DFT results

Task: estimate the r²SCAN+rVV10 with HSE06 band edges result for I41/amd ZrSiO4(100) on Pbcn MgTe2O5(110).
Answer: band offset VBM(ZrSiO$_{4}$) − VBM(MgTe$_{2}$O$_{5}$) -2.05 eV and band offset CBM(ZrSiO$_{4}$) − CBM(MgTe$_{2}$O$_{5}$) 1.17 eV

Q: What does r²SCAN+rVV10 give for HfNCl on CdI2?
A: The areal binding energy is 10.8 meV/Å^2, the interlayer distance is 3.58 Å and the dipole-induced potential step at the interface is -0.0367 eV.